[DFT-r2SCAN] ScMgPt2 [Fm-3m]: average volume per atom = 16.6 Å^3/atom
[DFT-r2SCAN] Ca5AgIn4 [P4/mmm]: reflectivity at 450 nm = 54 %, reflectivity at 550 nm = 56 %, reflectivity at 633 nm = 66 %, reflectivity at 650 nm = 67 %